Compound, Space group, Theory, Result
W2O2Te3Se4Cl8, Cc, r2SCAN+U+rVV10 shifted to the HSE06 gap, refractive index at 589 nm (at 23° from a) 2.86; refractive index at 589 nm (along b) 2.90; refractive index at 589 nm (at 12° from c) 3.19
CuRhSe₂, R3̄m, r2SCAN shifted to the HSE06 gap, refractive index at 589 nm (across c) 4.40; refractive index at 589 nm (along c) 4.50
Sr₃SeF₃, R3̄, r2SCAN shifted to the HSE06 gap, refractive index at 589 nm (across c) 2.26; refractive index at 589 nm (along c) 0.70
Rb2CmTe3O12, C2/m, r2SCAN shifted to the HSE06 gap, refractive index at 589 nm (along b) 1.91; refractive index at 589 nm (perpendicular to the bc plane) 2.01; refractive index at 589 nm (along c) 2.24
W3TeO12, P1, r2SCAN shifted to the HSE06 gap, refractive index at 589 nm (at 29° from b) 2.32; refractive index at 589 nm (at 34° from c) 2.35; refractive index at 589 nm (at 14° from a) 2.37
C10H14N8O4S2, P21/c, r2SCAN+rVV10 shifted to the HSE06 gap, refractive index at 589 nm (at 40° from a) 1.73; refractive index at 589 nm (along b) 1.75; refractive index at 589 nm (at 43° from c) 1.79
Pr₃SbO₇, Cmcm, r2SCAN shifted to the HSE06 gap, refractive index at 589 nm (along a) 2.02; refractive index at 589 nm (along b) 2.00; refractive index at 589 nm (along c) 2.02
Ba5IrBr5, C2/m, r2SCAN+rVV10 shifted to the HSE06 gap, refractive index at 589 nm (at 6° from b) 2.20; refractive index at 589 nm (at 8° from a) 2.34; refractive index at 589 nm (nearly perpendicular to the ab plane) 2.38
Cs₂Rb₂RhO₄, C2/m, r2SCAN shifted to the HSE06 gap, refractive index at 589 nm (at 27° from a) 1.77; refractive index at 589 nm (along b) 2.21; refractive index at 589 nm (at 42° from c) 2.27
SrPdF6, R-3, r2SCAN shifted to the HSE06 gap, refractive index at 589 nm (across c) 1.76; refractive index at 589 nm (along c) 1.86
K3Dy2YTe6, C2/m, r2SCAN+rVV10 shifted to the HSE06 gap, refractive index at 589 nm (perpendicular to the ab plane) 2.57; refractive index at 589 nm (along b) 2.86; refractive index at 589 nm (along a) 2.86
CsBa₂UO₅, Immm, r2SCAN+U shifted to the HSE06 gap, refractive index at 589 nm (along a) 1.92; refractive index at 589 nm (along b) 1.94; refractive index at 589 nm (along c) 2.01
CsVP2O7, P21/c, r2SCAN+U shifted to the HSE06 gap, refractive index at 589 nm (at 14° from a) 1.67; refractive index at 589 nm (along b) 1.72; refractive index at 589 nm (at 29° from c) 1.73
ordered Hg₀.₅Zn₀.₅Cl, I4/mcm, r2SCAN+rVV10 shifted to the HSE06 gap, refractive index at 589 nm (across c) 1.89; refractive index at 589 nm (along c) 1.49
Li₃Ge₃P₇, P2₁/m, r2SCAN shifted to the HSE06 gap, refractive index at 589 nm (perpendicular to the ab plane) 3.18; refractive index at 589 nm (along a) 3.54; refractive index at 589 nm (along b) 3.57
La₂OBr₃, C2/m, r2SCAN+rVV10 shifted to the HSE06 gap, refractive index at 589 nm (nearly perpendicular to the ab plane) 2.43; refractive index at 589 nm (at 7° from a) 1.87; refractive index at 589 nm (along b) 3.32